Within PBE0-D3(BJ), the gas-phase reaction WHCl5 → WCl5 + H (remark: not checked against measurements; spin-orbit coupling is treated only roughly) is found to have a bond dissociation enthalpy at 298 K of 135.7 kJ/mol and a reaction entropy at 298 K and 1 bar of 105 J/(mol K).

Within HSE06//r²SCAN+rVV10, initially adsorbate-free monoclinic HfO2(-111) after uptake of 0.8 HBr per nm² (1.31 nm² cell) is found to have a shift of the vacuum level from the unmodified surface (against the potential deep in the slab) of 0.16 eV.

The band of the antisymmetric Si-Cl stretch of Cl bonded to Si (one mode per cell) at the reacting site after the step SiH2Cl2(g) → SiHCl2* + H* (at two bonded surface atoms (bare Ge and bare Ge)) on otherwise H-terminated Ge(110) (1.4 nm² cell) was studied in rev-vdW-DF2 (remark: not checked against measurements; the product may have lower forms), where its infrared intensity (per cell, field normal to the surface) equals 0.0 km/mol.

thermal ALD of Mo on Mo(110) from MoHCp(CO)3, then O2, then CH3OH (doses: 10 Pa for 2 s then 100 Pa for 10 s then 100 Pa for 10 s, with 5 s purges) was studied in a mean-field microkinetic model on r²SCAN+rVV10//rev-vdW-DF2 (worse than guessing on published processes) (remark: this model missed its lab check; the model has no sink for the precursor's carbon, so any that stays limits growth; saturation is unsure, as dense layers rebuild the surface; self-limited growth), where its net Mo growth per cycle (400 °C) equals 0.30 atoms/nm².